DFT results

* amorphous In-Ga-Zn-O (In:Ga:Zn = 3:2:1), O atom (neighbours Ga at 1.86 Å (which has 5 O), Zn at 2.05 Å (4 O), In at 2.14 Å (5 O), In at 2.30 Å (6 O); 2.92 Å from the defect) at an O vacancy holding two H (charge 0; as two H on metals; the missing O was bonded to 2 In and 2 Ga; nearest metals Ga at 1.6 Å, Ga at 1.9 Å, In at 2.9 Å, In at 3.4 Å and In at 3.5 Å): LAK ΔSCF on r²SCAN geometries (remark: not checked against measurements; a learned potential made the glass; includes a lasting rearrangement of the glass) O 1s binding energy relative to the average for oxygen in the defect-free film 1.03 eV
* amorphous In-Ga-Zn-O (In:Ga:Zn = 5:1:6), Zn atom (bonded to 4 O; 3.18 Å from the defect) at interstitial H (charge +1; as a hydroxyl; nearest metals In at 2.5 Å, In at 2.6 Å, In at 2.7 Å, Ga at 2.7 Å and Zn at 3.0 Å): LAK on r²SCAN geometries (remark: such values missed their lab check; a learned potential made the glass) nuclear quadrupole coupling constant C_Q of ⁶⁷Zn -18.4 MHz
* molybdenite (molybdenum disulphide) (space group P6$_{3}$/mmc, #194), Re–vacancy defect pair (ReMo–VMo), 2H polytype, at the measured lattice, charge -1, atom: S with 1 S at 2.04 Å, 1 Re at 2.39 Å and 1 Mo at 2.41 Å, 1.7 Å from the defect: r2SCAN meta-GGA S Bader charge q (ground state) -0.18 e, defect-induced change in the Bader charge on sulfur 0.44 e
* reaction Hhfac* → hfac* + H* on Al/Cu-terminated η2-CuAl(001) (axes b < c < a), Hhfac: hexafluoroacetylacetone (enol), hfac: hexafluoroacetylacetonate: rev-vdW-DF2 (remark: not checked against measurements) surface reaction energy ΔE, each adsorbate in its own cell -0.30 eV
* fivefold site of ScF$_{3}$(100), ligand transfer F* + Zn(CH3)2 → CH3* + ZnF(CH3), which hands CH3 to a top Sc atom (originally bonded to 5 F), lateral cell area of 1.62 nm²: ωB97M-V//r²SCAN+rVV10 (remark: not checked against measurements; the product has a lower form) ΔE (separated reactants → separated products) 2.12 eV
* Hf(NH2)(HI)I adsorbed on Hf/N-terminated HfN(100): optB88-vdW//rev-vdW-DF2 (remark: the same calculation in rev-vdW-DF2 missed its lab check; some starts fell apart, so it may be short-lived) formation energy ΔE$_{f}$ with respect to solid hafnium and gaseous HI, NH$_{3}$ and H$_{2}$ -4.05 eV
* amorphous In-Ga-Zn-O (In:Ga:Zn = 3:1:1), In atom (neighbours O at 2.14, 2.15, 2.21, 2.26, 2.27 and 2.31 Å; nearest metal Ga at 3.21 Å; 4.72 Å from the defect) at an O vacancy holding one H (charge 0; as H on metal; the missing O was bonded to 3 In; nearest metals In at 2.0 Å, In at 2.1 Å, In at 2.1 Å, Ga at 3.5 Å and In at 3.8 Å): r2SCAN meta-GGA (remark: not checked against measurements; a learned potential made the glass; it may ionize in a larger cell; this method's Ga and In couplings were 30 to 70% too small in two measured radicals; the isotropic part lacks core polarization; this form is never the stable one in HSE06) ¹¹⁵In isotropic hyperfine coupling constant 119 MHz, principal hyperfine parameter A$_{ii}$ of ¹¹⁵In (smallest in magnitude) 116 MHz, ¹¹⁵In HFCC (intermediate-magnitude principal component) 117 MHz, largest-magnitude eigenvalue of the In-115 hyperfine matrix 123 MHz
* SiH$_{2}$I$_{2}$* → SiH$_{2}$I* + I* on Si-terminated C54-TiSi$_{2}$(111) with preadsorbed CH$_{3}$ at 10.3 nm⁻², simulation cell of 1.36 nm² in the surface plane: rev-vdW-DF2 (remark: this method missed its lab check on clean surfaces' barriers; the surface itself rearranges; the layer rearranges into a lower form than its reference; the layer has a lower arrangement that the search missed; counts from the reactant's rearranged layer; may include a further rebuilding of the surface; the barrier may be too low, as DFT didn't follow the whole path) E$_{TS}$ − E$_{IS}$, with the adsorbed reactant as initial state 1.75 eV
* amorphous SiOₓ with x = 1.5 (modelled as Si44O66), one Ar atom, at one cell's bottleneck, in a ring of 7 Si and 5 O atoms, centred 2.28 Å from the nearest atom of the undisturbed glass, closest contact Ar to O 2.66 Å: r²SCAN+rVV10 (remark: the glass is a bond-switching model; the top is approximate, as no saddle converged) diffusion jump length λ 6.6 Å, maximum net displacement of a glass atom in the jump over the barrier 0.3 Å, migration energy E$_{m}$ for that individual jump from its shallower side, computed with coarser settings 1.08 eV, single-hop migration barrier from the deeper site (coarser settings) 1.37 eV
* rutile TiO2 with 4 Sb for Ti and 1 Ti vacancy in 16 formula units, lowest arrangement found, stress-free, space group C2/m, the ideal rutile cell's axes a ≤ b: DFT-LDA (remark: the same calculation in PBEsol on the r2SCAN+rVV10 structure missed its lab check; the rutile cell can't hold a distortion that may lower it) optical relative permittivity parallel to a 5.79, high-frequency dielectric constant along b 5.85, ε$_{∞}$ along c 6.89
* aqueous-phase scission of the silicon–germanium bond in Si(OH)$_{3}$-Ge(SiH$_{3}$)$_{3}$ (a molecular model for SiGe) by the OH⁻ ion, 3 additional explicit water molecules, 1 M etchant, associative mechanism: PBE0-D3(BJ)/SMD//B3LYP-D4 (remark: this method missed its lab check; in ωB97M-V/SMD it lies below a neighboring minimum, so is no barrier from that side) Gibbs energy at 25 °C of the second transition state, where the silicon–germanium bond breaks, referenced to infinitely separated reactants -0.4 kJ/mol
* amorphous In-Zn oxide (In:Zn = 5:1), O atom (bonded to 3 In; to 4 In without the defect; 2.87 Å from the defect) at interstitial H (charge -1; as a hydroxyl; nearest metals In at 2.6 Å, In at 2.6 Å, In at 2.7 Å, Zn at 2.9 Å and In at 2.9 Å): LAK on r²SCAN geometries (remark: such values missed their lab check; a learned potential made the glass; it may ionize in a larger cell; metals trap two of the electrons, and in HSE06 such forms are almost never as stable as charge +1; includes a lasting rearrangement of the glass) C_Q(¹⁷O) 4.19 MHz
* In adatom on clean wz-ZnO(10$\bar{1}$0), single-adatom limit: r²SCAN+rVV10 (remark: this method missed its lab check on metal adatoms; may depend on the cell and k-mesh) adsorption energy relative to the free atom (negative = bound) -2.342 eV
* Si vacancy near the interface in a Hf$_{0.5}$Zr$_{0.5}$O$_{2}$/SiO$_{2}$/Si(001) stack, on the Si side, 7.2 Å from interface 1 (SiO$_{2}$ on the top (001) face of Si), site with 4 Si nearest neighbors: TASK (remark: one site in one model; the defect moves or rebonds away from this site; the same calculation in HSE06 missed its lab check) defect level (-1/-2) above E$_{V}$ of silicon 0.84 eV
* amorphous In-Ga-Zn-O (In:Ga:Zn = 1:3:6), O atom (bonded to 4 Zn; 3.64 Å from the defect) at an O vacancy holding one H (charge +1; as H on metal; the missing O was bonded to 1 Ga and 3 Zn; nearest metals Zn at 1.6 Å, Ga at 2.3 Å, Zn at 2.5 Å, Ga at 3.0 Å and Zn at 3.2 Å): r2SCAN meta-GGA (remark: not checked against measurements; a learned potential made the glass; without the cell's charged background, about 0.2 eV higher per unit of positive charge; with the core hole its sign may differ) initial-state contribution to the O 1s binding energy shift from the average over O atoms in the defect-free film 0.22 eV, initial-state oxygen 1s core-electron binding energy minus that of the same atom without the defect -0.05 eV
* O vacancy near the interface of ZrO$_{2}$/SiO$_{2}$ on the (001) surface of Si, 0.1 Å into the a-SiO$_{2}$ layer from interface 3, its second interface with ZrO$_{2}$, bonded to 3 Zr: HSE06 hybrid DFT (remark: one site in one model) net spin moment, q = 0 0.00 μB, shortest Zr-Zr distance across the vacancy in charge state 0 3.09 Å